{"formula": "PoGa2Te4", "sg": "I4/m", "xc": "DFT-PBEsol", "lowest optical phonon at the zone centre (negative if imaginary) [cm⁻¹]": 60.79}
{"formula": "Si3Al5", "sg": "Cmmm", "case": "on the lattice of Ga3Al5", "xc": "DFT (LDA)", "density of states within about 0.2 eV of the Fermi level [states/eV per atom]": 0.433}
{"formula": "KGaBr3", "sg": "C2/m, No. 12", "xc": "DFT-PBEsol", "remark": "without LO-TO splitting", "highest zone-center phonon frequency [cm-1]": 305}
{"formula": "BaCaIr2N2", "sg": "P-4m2, No. 115", "xc": "DFT-r2SCAN", "density of states within about 0.2 eV of the Fermi level [states/eV per atom]": 0.290, "Drude plasma energy (mean over directions) [eV]": 5.337, "Drude plasma energy (in the basal plane) [eV]": 6.487, "resistivity times mean free path, ρλ (mean over directions) [10⁻¹⁶ Ω m²]": 15.18, "resistivity times mean free path, ρλ (in the basal plane) [10⁻¹⁶ Ω m²]": 10.40}
{"formula": "ScTiPd4Al2", "sg": "P4/mmm, No. 123", "xc": "MACE-MPA-0 (machine-learned potential)", "bulk modulus [GPa]": 130}
{"formula": "Zr3GeO8", "sg": "I-42m, No. 121", "case": "+2% (110) biaxial strain", "xc": "DFT-PBEsol", "lowest optical phonon at the zone centre (negative if imaginary) [cm⁻¹]": 109.3, "mean electronic relative permittivity": 5.254, "long-wavelength refractive index (mean over directions)": 2.292}
{"formula": "Pt2AuAg3", "sg": "P4/mmm, No. 123", "case": "at 3 GPa", "xc": "DFT-PBEsol", "computed band gap [eV]": 0.00}
{"formula": "Mg2Sc6CO", "sg": "Fm-3m, No. 225", "xc": "DFT-PBEsol", "remark": "without LO-TO splitting", "highest zone-center phonon frequency [cm-1]": 475}
{"formula": "A15 Cr3Ge", "case": "-1.5% (111) biaxial strain", "xc": "DFT-r2SCAN", "lattice constant a [Å]": 4.519, "density [g/cm³]": 8.232, "mean distance to the nearest neighbour [Å]": 2.322, "shortest distance from Cr to its first shell of neighbours [Å]": 2.260, "longest distance from Cr to its first shell of neighbours [Å]": 2.811, "strain normal to the (111) plane [%]": 1.148, "experimental value": "unstrained Cr3Ge (cubic, Pm-3n): density 7.28 g/cm³; unstrained Cr3Ge (β-W type, Pm-3n): a = 4.623 Å"}
{"formula": "TlLaSTe", "sg": "R3m, No. 160", "xc": "DFT-r2SCAN", "hole mass (harmonic mean over directions) [m_e]": 0.366}
{"formula": "BaHN", "sg": "I4mm, No. 107", "xc": "DFT-r2SCAN", "formation energy [eV/atom]": -0.74, "experimental value": "BaHN (Fm-3m): formation enthalpy -53.8 kcal/mol (298 K)"}
{"formula": "RbZnP", "sg": "P4/nmm, No. 129", "xc": "DFT-r2SCAN", "computed band gap [eV]": 0.45}